Computed values

With r2SCAN+rVV10, we obtain for ZnNiP2S6(001) [C2] a surface energy γ of 0.15 J m⁻².
Calculations on BaRh2Zn2 [I4/mmm] with r2SCAN meta-GGA yield a formation energy from the elements of -0.30 eV atom⁻¹.
Calculations on PtRhSbTe3 [P21] with r2SCAN+rVV10 yield a bulk modulus K of 108 GPa.
Calculations on Cd2ZnBeTe4 [I-42m] with r2SCAN meta-GGA yield a magnetic moment of 0.00 Bohr magnetons per atom.
With r2SCAN meta-GGA, we obtain for the (02-27) surface of Ba3Y4O9 [R3] a surface energy γ of 1.02 J m⁻².
With Slack's formula on r2SCAN's elastic constants, we obtain for ThAl4C4 [I4/m] a lattice thermal conductivity at room temperature from the Slack model of 31.5 W/m-K.
With r2SCAN+rVV10, we obtain for Ag_i in Mg14SiTe16 [Cmm2] a Δμ_tot of the cell upon incorporation of a single Ag atom of 0.97 μ_B.
Calculations on laitakarite (Bi4Se3) [R-3m] with r2SCAN+rVV10 yield a bulk modulus K of 38 GPa.
Calculations on Na2Mo6Se3S3 [P21/m] with r2SCAN+rVV10 yield a volume of 19.8 Å³ per atom.
With r2SCAN+U, we obtain for AgMo2(PO4)3(100) [C2] (on: anion) a ΔE_H* (anion site) of -1.60 eV.
Calculations on Nb3Mo11P7S14 [P321] with r2SCAN+rVV10 yield a calculated band gap E_g of 0.00 eV.
Calculations on CsGa3Te4 [Pbam] with r2SCAN+rVV10 yield a bulk modulus K of 20 GPa.
Calculations on CdAl2GeAs4 [I-4] with a fit to the RPA's screening (on r2SCAN's bands) yield an inverse screening radius of 1.18 Å⁻¹.
With r2SCAN meta-GGA, we obtain for CoNi7 [Fm-3m] a volume of 10.6 Å³ per atom.
With r2SCAN meta-GGA, we obtain for La2InAlTa2O10 [C2/c] an area fraction of the dominant facet family in the Wulff shape of 90 %, a Wulff shape flatness of 16.37 and an elongation of the equilibrium crystal shape of 1.07.
With r2SCAN meta-GGA, we obtain for LiTi2N3 [Fddd] a magnetic moment of 0.00 Bohr magnetons per atom.